Simulation summary

Crystal & Case & Functional & Remark & Result \\
\hline
amorphous multicomponent oxide with In, Ga and Zn cations in a mole ratio of 3:2:1 & In atom (bonded to 6 O; 3.92 Å from the defect) at interstitial H (charge -1; as H on metal; nearest metals Zn at 1.8 Å, In at 1.8 Å, In at 2.7 Å, Zn at 3.3 Å and Zn at 3.3 Å) & HSE06 on r2SCAN geometries & such values missed their lab check, which had only other elements; a learned potential made the glass; usually not the lowest form at this charge & quadrupole coupling constant C_Q of ¹¹⁵In -335 MHz \\
amorphous InZnO_x (In/Zn = 5/1) & In atom (bonded to 5 O; 3.34 Å from the defect) at an O vacancy holding two H (charge +2; as one H on metal and a hydroxyl; the missing O was bonded to 3 In; nearest metals In at 2.0 Å, In at 2.3 Å, In at 2.7 Å, Zn at 2.8 Å and In at 3.5 Å) & HSE06 on r2SCAN geometries & such values missed their lab check, which had only other elements; a learned potential made the glass & quadrupole coupling constant C_Q of ¹¹⁵In 220 MHz \\
amorphous In2O3 & In atom (bonded to 5 O; 3.47 Å from the defect) at interstitial H (charge -1; as a hydroxyl; nearest metals In at 2.4 Å, In at 2.5 Å, In at 2.7 Å, In at 2.9 Å and In at 2.9 Å) & LAK on r2SCAN geometries & such values missed their lab check, which had only other elements; a learned potential made the glass; it may ionize in a larger cell; metals trap two of the electrons, and in HSE06 such forms are almost never as stable as charge +1; includes a lasting rearrangement of the glass & quadrupole coupling constant C_Q of ¹¹⁵In 368 MHz \\
amorphous multicomponent oxide with In, Ga and Zn cations in a mole ratio of 2:3:1 & In atom (with a share of the trapped electrons; neighbours O at 2.17, 2.27, 2.27 and 2.40 Å; H at 1.91 Å; nearest metal Ga at 2.82 Å; 1.77 Å from the defect) at an O vacancy holding one H (charge -1; as H on metal; the missing O was bonded to 1 In, 1 Ga and 1 Zn; nearest metals In at 1.8 Å, Zn at 2.1 Å, Ga at 2.3 Å, In at 3.2 Å and In at 3.3 Å) & DFT-r2SCAN & such values missed their lab check, which had only other elements; a learned potential made the glass; it may ionize in a larger cell; metals trap two of the electrons, and in HSE06 such forms are almost never as stable as charge +1; includes a lasting rearrangement of the glass & quadrupole coupling constant C_Q of ¹¹⁵In 279 MHz; EFG asymmetry parameter η 0.30 \\